{"compound": "C2H5LiO2", "space_group": "Pbca", "method": "r²SCAN+rVV10", "in-plane electron effective mass [m₀]": 1.9, "electron DOS mass mde [m₀]": 4.3, "effective density of states in the conduction band at 300 K [cm⁻³]": 2.2e+20, "gap to the next-higher conduction band [eV]": 0.00, "hole eff. mass [m₀]": 9.7, "in-plane hole effective mass [m₀]": 7.0}
{"compound": "TlNpBr4", "space_group": "C2/c", "method": "r²SCAN+rVV10", "in-plane electron effective mass [m₀]": 20, "electron DOS mass mde [m₀]": 13, "effective density of states in the conduction band at 300 K [cm⁻³]": 1.2e+21, "spacing of the two lowest conduction bands in the spin channel of the CBM [eV]": 0.00, "energy separation to the opposite-spin conduction band minimum [eV]": 0.76, "hole eff. mass [m₀]": 8.5}
{"compound": "CoO2", "space_group": "C2/m", "method": "r²SCAN+U+rVV10", "in-plane electron effective mass [m₀]": 2.8, "electron DOS mass mde [m₀]": 8.4, "effective density of states in the conduction band at 300 K [cm⁻³]": 6.1e+20, "spacing of the two lowest conduction bands in the spin channel of the CBM [eV]": 0.86, "hole eff. mass [m₀]": 2.0, "in-plane hole effective mass [m₀]": 2.3}
{"compound": "SnSe", "space_group": "Cmcm", "method": "r²SCAN+rVV10", "in-plane electron effective mass [m₀]": 0.48, "electron DOS mass mde [m₀]": 0.73, "effective density of states in the conduction band at 300 K [cm⁻³]": 1.6e+19, "gap to the next-higher conduction band [eV]": 1.94, "hole eff. mass [m₀]": 0.61, "in-plane hole effective mass [m₀]": 1.2, "experimental value": "SnSe (orthorhombic, distorted NaCl, Pnma): hole mass 0.15 m_e"}
{"compound": "santite (KB5O6(OH)4·2H2O)", "method": "r²SCAN+rVV10", "in-plane electron effective mass [m₀]": 0.61, "electron DOS mass mde [m₀]": 0.60, "effective density of states in the conduction band at 300 K [cm⁻³]": 1.2e+19, "gap to the next-higher conduction band [eV]": 0.89, "hole eff. mass [m₀]": 11, "in-plane hole effective mass [m₀]": 9.9}
{"compound": "AgTeF5", "space_group": "Pnma", "method": "r²SCAN+rVV10", "in-plane electron effective mass [m₀]": 1.2, "electron DOS mass mde [m₀]": 1.2, "effective density of states in the conduction band at 300 K [cm⁻³]": 3.1e+19, "gap to the next-higher conduction band [eV]": 0.07, "hole eff. mass [m₀]": 9.3, "in-plane hole effective mass [m₀]": 6.2}
{"compound": "GaTeF", "space_group": "Pm", "method": "r²SCAN+rVV10", "in-plane electron effective mass [m₀]": 0.26, "electron DOS mass mde [m₀]": 1.2, "effective density of states in the conduction band at 300 K [cm⁻³]": 3.1e+19, "gap to the next-higher conduction band [eV]": 0.24, "hole eff. mass [m₀]": 0.53, "in-plane hole effective mass [m₀]": 0.40}
{"compound": "Ca2MnBr6", "space_group": "C2/m", "method": "r²SCAN+U+rVV10", "in-plane electron effective mass [m₀]": 1.3, "electron DOS mass mde [m₀]": 4.4, "effective density of states in the conduction band at 300 K [cm⁻³]": 2.4e+20, "spacing of the two lowest conduction bands in the spin channel of the CBM [eV]": 0.31, "hole eff. mass [m₀]": 3.0, "in-plane hole effective mass [m₀]": 2.0}
{"compound": "InRhI6", "space_group": "C2", "method": "r²SCAN+rVV10", "in-plane electron effective mass [m₀]": 1.7, "electron DOS mass mde [m₀]": 3.3, "effective density of states in the conduction band at 300 K [cm⁻³]": 1.5e+20, "gap to the next-higher conduction band [eV]": 0.13, "hole eff. mass [m₀]": 2.0, "in-plane hole effective mass [m₀]": 2.7}
{"compound": "molybdenum tetrafluoride", "space_group": "Fmmm", "method": "r²SCAN+U+rVV10", "in-plane electron effective mass [m₀]": 6.0, "electron DOS mass mde [m₀]": 5.6, "effective density of states in the conduction band at 300 K [cm⁻³]": 3.4e+20, "spacing of the two lowest conduction bands in the spin channel of the CBM [eV]": 1.17, "hole eff. mass [m₀]": 11, "in-plane hole effective mass [m₀]": 20}
{"compound": "Hg2NpO4", "space_group": "P-1", "method": "r²SCAN+rVV10", "in-plane electron effective mass [m₀]": 3.5, "electron DOS mass mde [m₀]": 7.5, "effective density of states in the conduction band at 300 K [cm⁻³]": 5.2e+20, "spacing of the two lowest conduction bands in the spin channel of the CBM [eV]": 0.03, "hole eff. mass [m₀]": 0.96, "in-plane hole effective mass [m₀]": 0.82}
{"compound": "CoFeS2", "space_group": "Aem2", "method": "r²SCAN+rVV10", "in-plane electron effective mass [m₀]": 3.7, "electron DOS mass mde [m₀]": 7.5, "effective density of states in the conduction band at 300 K [cm⁻³]": 5.2e+20, "spacing of the two lowest conduction bands in the spin channel of the CBM [eV]": 0.03, "hole eff. mass [m₀]": 6.4, "in-plane hole effective mass [m₀]": 4.6}
{"compound": "Au2GeTe2", "space_group": "P2_1/c", "method": "r²SCAN+rVV10", "in-plane electron effective mass [m₀]": 0.43, "electron DOS mass mde [m₀]": 1.5, "effective density of states in the conduction band at 300 K [cm⁻³]": 4.5e+19, "gap to the next-higher conduction band [eV]": 0.12, "hole eff. mass [m₀]": 0.40, "in-plane hole effective mass [m₀]": 0.58}
{"compound": "MgSbS2Br", "space_group": "C2/m", "method": "r²SCAN+rVV10", "in-plane electron effective mass [m₀]": 0.34, "electron DOS mass mde [m₀]": 1.4, "effective density of states in the conduction band at 300 K [cm⁻³]": 4.3e+19, "gap to the next-higher conduction band [eV]": 0.50, "hole eff. mass [m₀]": 2.2, "in-plane hole effective mass [m₀]": 1.9}
{"compound": "AlSCl", "space_group": "Pca2_1", "method": "r²SCAN+rVV10", "in-plane electron effective mass [m₀]": 0.87, "electron DOS mass mde [m₀]": 2.1, "effective density of states in the conduction band at 300 K [cm⁻³]": 7.5e+19, "gap to the next-higher conduction band [eV]": 0.00, "hole eff. mass [m₀]": 3.8, "in-plane hole effective mass [m₀]": 3.2}
{"compound": "LaAgI4", "space_group": "C2/m", "method": "r²SCAN+rVV10", "in-plane electron effective mass [m₀]": 1.3, "electron DOS mass mde [m₀]": 4.4, "effective density of states in the conduction band at 300 K [cm⁻³]": 2.3e+20, "gap to the next-higher conduction band [eV]": 0.49, "hole eff. mass [m₀]": 1.0, "in-plane hole effective mass [m₀]": 0.81}
{"compound": "ScPSe3S", "space_group": "P-1", "method": "r²SCAN+rVV10", "in-plane electron effective mass [m₀]": 0.76, "electron DOS mass mde [m₀]": 1.6, "effective density of states in the conduction band at 300 K [cm⁻³]": 4.9e+19, "gap to the next-higher conduction band [eV]": 0.52, "hole eff. mass [m₀]": 1.3, "in-plane hole effective mass [m₀]": 1.2}
{"compound": "ordered Sn0.5Ge0.5Cl2", "space_group": "C2/m", "method": "r²SCAN+rVV10", "in-plane electron effective mass [m₀]": 0.43, "electron DOS mass mde [m₀]": 1.6, "effective density of states in the conduction band at 300 K [cm⁻³]": 5e+19, "gap to the next-higher conduction band [eV]": 0.70, "hole eff. mass [m₀]": 2.0, "in-plane hole effective mass [m₀]": 1.7}
{"compound": "C7H7ClCoN2O4", "space_group": "C2/c", "method": "r²SCAN+rVV10", "in-plane electron effective mass [m₀]": 7.4, "electron DOS mass mde [m₀]": 8.0, "effective density of states in the conduction band at 300 K [cm⁻³]": 5.7e+20, "spacing of the two lowest conduction bands in the spin channel of the CBM [eV]": 0.09, "energy separation to the opposite-spin conduction band minimum [eV]": 1.47, "hole eff. mass [m₀]": 19}
{"compound": "NaI·2H2O", "space_group": "P-1", "method": "r²SCAN+rVV10", "in-plane electron effective mass [m₀]": 0.40, "electron DOS mass mde [m₀]": 0.39, "effective density of states in the conduction band at 300 K [cm⁻³]": 6.2e+18, "gap to the next-higher conduction band [eV]": 1.75, "hole eff. mass [m₀]": 4.6, "in-plane hole effective mass [m₀]": 6.6}
{"compound": "Mg3Si4O10(OH)2", "space_group": "P-1", "method": "r²SCAN+rVV10", "in-plane electron effective mass [m₀]": 0.48, "electron DOS mass mde [m₀]": 0.49, "effective density of states in the conduction band at 300 K [cm⁻³]": 8.7e+18, "gap to the next-higher conduction band [eV]": 1.41, "hole eff. mass [m₀]": 6.9, "in-plane hole effective mass [m₀]": 4.7}
{"compound": "CrIrCl6", "space_group": "C2", "method": "r²SCAN+U+rVV10", "in-plane electron effective mass [m₀]": 8.3, "electron DOS mass mde [m₀]": 5.9, "effective density of states in the conduction band at 300 K [cm⁻³]": 3.6e+20, "spacing of the two lowest conduction bands in the spin channel of the CBM [eV]": 0.03, "energy separation to the opposite-spin conduction band minimum [eV]": 0.73, "hole eff. mass [m₀]": 3.1}
{"compound": "AgHI2", "space_group": "Pccm", "method": "r²SCAN+rVV10", "in-plane electron effective mass [m₀]": 0.31, "electron DOS mass mde [m₀]": 0.29, "effective density of states in the conduction band at 300 K [cm⁻³]": 3.9e+18, "gap to the next-higher conduction band [eV]": 0.30, "hole eff. mass [m₀]": 1.0, "in-plane hole effective mass [m₀]": 0.97}
{"compound": "CuAsO2", "space_group": "P-1", "method": "r²SCAN+rVV10", "in-plane electron effective mass [m₀]": 1.0, "electron DOS mass mde [m₀]": 1.4, "effective density of states in the conduction band at 300 K [cm⁻³]": 3.9e+19, "gap to the next-higher conduction band [eV]": 0.96, "hole eff. mass [m₀]": 1.2, "in-plane hole effective mass [m₀]": 0.83}